First-principles data

With r2SCAN meta-GGA, we obtain for Re substituting for Al in ordered In0.5Al0.5P [No. 115] a Re–P nearest-neighbour bond length for charge +2 of 2.30 Å, a displacement of Re from the lattice site in charge state +2 of 0.01 Å, a Re–P nearest-neighbour bond length for charge +1 of 2.31 Å, a displacement of Re from the lattice site in charge state +1 of 0.01 Å, a Re–P nearest-neighbour bond length for charge 0 of 2.31 Å and a displacement of Re from the lattice site in charge state 0 of 0.00 Å.